bare W(110), ordered monolayer of the phosphonic acid C12H27O3P (R-PO(OH)2 → RPO3H* + ½ H2, R = dodecyl), 3.54 molecules per nm², 1 per cell
functional: rev-vdW-DF2
count of tail torsion angles in the gauche state: 0 per cell
mean count of surface attachment bonds: 2 per molecule
mean bonding distance between oxygen in the molecule and tungsten in the surface: 2.15 Å

clean Cu(111), ordered monolayer of the thiol C6H5F9S (R-SH → RS* + ½ H2, R = 1H,1H,2H,2H-perfluorohexyl), areal density 2.6 nm⁻², 1-molecule supercell
functional: rev-vdW-DF2
remark: without the metal adatoms that real thiolates bind
count of tail torsion angles in the gauche state: 0 per cell
mean count of surface attachment bonds: 3 per molecule
mean bonding distance between sulfur in the molecule and copper in the surface: 2.44 Å

pristine (0001) face of the α polymorph of Al2O3, ordered monolayer of the thiol C10H5F17S (R-SH → RS* + H*, R = 1H,1H,2H,2H-perfluorodecyl, H* on a surface anion), areal density 2.56 nm⁻², 1-molecule supercell
functional: rev-vdW-DF2
count of tail torsion angles in the gauche state: 1 per cell
mean count of surface attachment bonds: 2 per molecule
F_ads–Al_surf bond distance: 2.04 Å
S_ads–Al_surf bond distance: 2.23 Å

HfO2(-111) (monoclinic, clean surface), ordered monolayer of the carboxylic acid C19H38O2 (R-COOH → RCOO* + H*, R = octadecyl, H* on a surface anion), areal density 2.29 nm⁻², 1-molecule supercell
functional: rev-vdW-DF2
count of tail torsion angles in the gauche state: 0 per cell
mean count of surface attachment bonds: 2 per molecule
mean bonding distance between oxygen in the molecule and hafnium in the surface: 2.21 Å